Calculated properties

Within HSE06 hybrid DFT, PZT 50/50 (Pb2ZrTiO6) [I4mm, no. 107] is found to have a formation energy from the elements of -2.44 eV per atom.
Within r2SCAN+rVV10, Rb2ZrO3 [Pnma] is found to have a formation energy from the elements of -2.72 eV per atom.
Within r2SCAN+rVV10, Ag8Cd3HfGe4Te12Se4 [Cm] is found to have a formation energy from the elements of -0.20 eV per atom.
LaZrSb [P4/nmm, no. 129] was studied in r2SCAN meta-GGA, where its formation energy from the elements equals -0.97 eV per atom.
Within r2SCAN+rVV10, Ga4BiAs3 [P-43m, no. 215] is found to have a formation energy from the elements of -0.27 eV per atom.
Sc2MgHf [P4/mmm, no. 123] was studied in r2SCAN meta-GGA, where its formation energy from the elements equals -0.02 eV per atom.
CrAl6 [Cmcm] was studied in r2SCAN meta-GGA, where its formation energy from the elements equals -0.04 eV per atom.
Ca2Ta2O7 [Fd-3m] was studied in r2SCAN+rVV10, where its formation energy from the elements equals -3.37 eV per atom.
Within r2SCAN+rVV10, ScZrBi [I4/mmm, no. 139] is found to have a formation energy from the elements of -0.60 eV per atom.
Cu3Sn [P63/mmc, no. 194] was studied in r2SCAN+rVV10, where its formation energy from the elements equals 0.01 eV per atom. As measured, Cu3Sn (ε) has a formation enthalpy of -31 kJ/mol (298 K).
Within r2SCAN meta-GGA, Co5Al3 [Cmmm, no. 65] is found to have a formation energy from the elements of -0.38 eV per atom.
Sr2Rh5B4 [Fmmm, no. 69] was studied in r2SCAN meta-GGA, where its formation energy from the elements equals -0.64 eV per atom.
Within r2SCAN meta-GGA, MoBe8Si7As12P4 [P1] is found to have a formation energy from the elements of -0.27 eV per atom.
Within r2SCAN+rVV10, NaPt2Te3 [P-3m1, no. 164] is found to have a formation energy from the elements of -0.56 eV per atom.
MgNi7Sn8(BO3)16 [R-3] was studied in r2SCAN+U, where its formation energy from the elements equals -2.25 eV per atom.
Ag2InAlO4 [P-3m1] was studied in r2SCANh, where its formation energy from the elements equals -1.62 eV per atom.
MnSb2O4 [P42/mbc] was studied in r2SCAN meta-GGA, where its formation energy from the elements equals -1.58 eV per atom.
Tb2SnS5 [Pbam, no. 55] was studied in r2SCAN+rVV10, where its formation energy from the elements equals -1.73 eV per atom.
InAlN2 [Pna21, no. 33] was studied in r2SCAN meta-GGA, where its formation energy from the elements equals -0.85 eV per atom.
Within r2SCANh, Ca32Ti7SnN32 [P1, no. 1] is found to have a formation energy from the elements of -1.29 eV per atom.
Within r2SCAN meta-GGA, Y4GeSe3 [I4/mmm, no. 139] is found to have a formation energy from the elements of -1.88 eV per atom.
Ti5FeSb2 [I4/mcm, no. 140] was studied in r2SCAN meta-GGA, where its formation energy from the elements equals -0.44 eV per atom.
Within r2SCAN+rVV10, LiRuSn4 [I4/mcm] is found to have a formation energy from the elements of -0.26 eV per atom.
ZnAl2GeN4 [Pmn21, no. 31] was studied in r2SCAN meta-GGA, where its formation energy from the elements equals -0.98 eV per atom.
Within r2SCAN meta-GGA, Zr9W4B [P63/mmc] is found to have a formation energy from the elements of -0.11 eV per atom.
SrY7Mo8F48 [P-1, no. 2] was studied in r2SCAN+U, where its formation energy from the elements equals -3.54 eV per atom.
Bi11In20OsSe48 [P1, no. 1] was studied in r2SCAN+rVV10, where its formation energy from the elements equals -0.47 eV per atom.
URu2Zn [P4/mmm, no. 123] was studied in r2SCAN meta-GGA, where its formation energy from the elements equals -0.38 eV per atom.
NpMgPd6 [P4/mmm, no. 123] was studied in r2SCAN meta-GGA, where its formation energy from the elements equals -0.61 eV per atom.
Within r2SCAN+rVV10, Zn(BF4)F [C2/c, no. 15] is found to have a formation energy from the elements of -2.87 eV per atom.
Within r2SCAN meta-GGA, LaCu2Sn2 [P4/nmm, no. 129] is found to have a formation energy from the elements of -0.50 eV per atom.
AgZnInSe3 [I-42d, no. 122] was studied in r2SCAN+rVV10, where its formation energy from the elements equals -0.59 eV per atom.